Compound, Symmetry, Case, Method, Remark, Result
orthorhombic silver hafnium fluoride (AgHfF₅), "Immm, No. 71", mobile holes (h⁺), HSE06+SOC, -, Seebeck coefficient at 600 K (doping 1e+18 per cm³) 807 μV/K; Seebeck coefficient at 600 K (doping 1e+19 per cm³) 608 μV/K; Seebeck coefficient at 600 K (doping 1e+20 per cm³) 410 μV/K; Seebeck coefficient at 600 K (doping 1e+21 per cm³) 210 μV/K
α-GaAsO₄, -, free carriers (electrons), r2SCAN+SOC, -, Seebeck coefficient at 600 K (doping 1e+18 per cm³) -475 μV/K; Seebeck coefficient at 600 K (doping 1e+19 per cm³) -280 μV/K; Seebeck coefficient at 600 K (doping 1e+20 per cm³) -112 μV/K
orthorhombic RuC₄O₄, "Ibam, No. 72", mobile holes (h⁺), r2SCAN+SOC, -, Seebeck coefficient at 600 K (doping 1e+18 per cm³) 734 μV/K; Seebeck coefficient at 600 K (doping 1e+19 per cm³) 535 μV/K; Seebeck coefficient at 600 K (doping 1e+20 per cm³) 337 μV/K; Seebeck coefficient at 600 K (doping 1e+21 per cm³) 138 μV/K
monoclinic tin niobium fluoride (SnNbF₇), "P2₁/m, No. 11", free carriers (electrons), HSE06+SOC, "The electrons are so heavy that they may hop rather than move in bands, which the calculation assumes", Seebeck coefficient at 600 K (doping 1e+18 per cm³) -816 μV/K; Seebeck coefficient at 600 K (doping 1e+19 per cm³) -618 μV/K; Seebeck coefficient at 600 K (doping 1e+20 per cm³) -419 μV/K; Seebeck coefficient at 600 K (doping 1e+21 per cm³) -223 μV/K
stannite Ag₂CdGeSe₄, "I4̄2m, No. 121", free carriers (electrons), HSE06+SOC, -, Seebeck coefficient at 600 K (doping 1e+18 per cm³) -302 μV/K; Seebeck coefficient at 600 K (doping 1e+19 per cm³) -132 μV/K; Seebeck coefficient at 600 K (doping 1e+20 per cm³) -44 μV/K
RbZn4P3, P4/mmm, electrons, HSE06+SOC, -, Seebeck coefficient at 600 K (doping 1e+18 per cm³) -477 μV/K; Seebeck coefficient at 600 K (doping 1e+19 per cm³) -279 μV/K; Seebeck coefficient at 600 K (doping 1e+20 per cm³) -92 μV/K
stannite Ag₂CdSnS₄, -, free carriers (electrons), HSE06+SOC, -, Seebeck coefficient at 600 K (doping 1e+18 per cm³) -361 μV/K; Seebeck coefficient at 600 K (doping 1e+19 per cm³) -177 μV/K; Seebeck coefficient at 600 K (doping 1e+20 per cm³) -57 μV/K
monoclinic Ba₃Si₄P₆, "P2₁/m, No. 11", free carriers (electrons), r2SCAN+SOC, "The undoped crystal's own electrons and holes change the coefficient by 10 μV/K or more up to 10¹⁸ per cm³ at 900 K, and the second set's often at heavier doping and lower temperature too. Those values hang on the gap, and on giving electrons and holes the same relaxation time. r2SCAN usually makes a gap too narrow. HSE06 gives these bands a gap of 1.08 eV", Seebeck coefficient at 600 K (doping 1e+18 per cm³) -541 μV/K; Seebeck coefficient at 600 K (doping 1e+19 per cm³) -347 μV/K; Seebeck coefficient at 600 K (doping 1e+20 per cm³) -166 μV/K; Seebeck coefficient at 600 K (doping 1e+21 per cm³) -44 μV/K
monoclinic barium strontium indium arsenide (Ba₂SrIn₂As₄), "C2/m, No. 12", mobile holes (h⁺), HSE06+SOC, -, Seebeck coefficient at 600 K (doping 1e+18 per cm³) 580 μV/K; Seebeck coefficient at 600 K (doping 1e+19 per cm³) 390 μV/K; Seebeck coefficient at 600 K (doping 1e+20 per cm³) 201 μV/K; Seebeck coefficient at 600 K (doping 1e+21 per cm³) 72 μV/K
tetragonal barium silver mercury oxide (BaAg₂Hg₂O₄), "P4/nbm, No. 125", free carriers (electrons), r2SCAN+SOC, -, Seebeck coefficient at 600 K (doping 1e+18 per cm³) -440 μV/K; Seebeck coefficient at 600 K (doping 1e+19 per cm³) -247 μV/K; Seebeck coefficient at 600 K (doping 1e+20 per cm³) -91 μV/K
r-BS, R-3m, holes, HSE06+SOC, -, Seebeck coefficient at 600 K (doping 1e+18 per cm³) 565 μV/K; Seebeck coefficient at 600 K (doping 1e+19 per cm³) 368 μV/K; Seebeck coefficient at 600 K (doping 1e+20 per cm³) 179 μV/K; Seebeck coefficient at 600 K (doping 1e+21 per cm³) 49 μV/K
Na3PaF8, I4/mmm, holes, HSE06+SOC, -, Seebeck coefficient at 600 K (doping 1e+18 per cm³) 840 μV/K; Seebeck coefficient at 600 K (doping 1e+19 per cm³) 642 μV/K; Seebeck coefficient at 600 K (doping 1e+20 per cm³) 444 μV/K; Seebeck coefficient at 600 K (doping 1e+21 per cm³) 251 μV/K
monoclinic Ba₄Bi₃SbO₁₂, "C2/m, No. 12", mobile holes (h⁺), r2SCAN+SOC, "The undoped crystal's own electrons and holes change the coefficient by 10 μV/K or more up to 10¹⁸ per cm³ at 900 K, and the second set's often at heavier doping and lower temperature too. Those values hang on the gap, and on giving electrons and holes the same relaxation time. r2SCAN usually makes a gap too narrow. HSE06 gives these bands a gap of 1.33 eV", Seebeck coefficient at 600 K (doping 1e+18 per cm³) 693 μV/K; Seebeck coefficient at 600 K (doping 1e+19 per cm³) 496 μV/K; Seebeck coefficient at 600 K (doping 1e+20 per cm³) 298 μV/K; Seebeck coefficient at 600 K (doping 1e+21 per cm³) 105 μV/K
orthorhombic tantalum nickel arsenide (TaNiAs), "Pnma, No. 62", free carriers (electrons), HSE06+SOC, -, Seebeck coefficient at 600 K (doping 1e+18 per cm³) 26 μV/K; Seebeck coefficient at 600 K (doping 1e+19 per cm³) 22 μV/K; Seebeck coefficient at 600 K (doping 1e+20 per cm³) -19 μV/K; Seebeck coefficient at 600 K (doping 1e+21 per cm³) -75 μV/K
orthorhombic CdZn₄Te₄Se, "Imm2, No. 44", mobile holes (h⁺), r2SCAN+SOC, -, Seebeck coefficient at 600 K (doping 1e+18 per cm³) 553 μV/K; Seebeck coefficient at 600 K (doping 1e+19 per cm³) 358 μV/K; Seebeck coefficient at 600 K (doping 1e+20 per cm³) 180 μV/K; Seebeck coefficient at 600 K (doping 1e+21 per cm³) 58 μV/K
Zr2TlC, P63/mmc, electrons, HSE06+SOC, -, Seebeck coefficient at 600 K (doping 1e+18 per cm³) 10 μV/K; Seebeck coefficient at 600 K (doping 1e+19 per cm³) 10 μV/K; Seebeck coefficient at 600 K (doping 1e+20 per cm³) 10 μV/K; Seebeck coefficient at 600 K (doping 1e+21 per cm³) 10 μV/K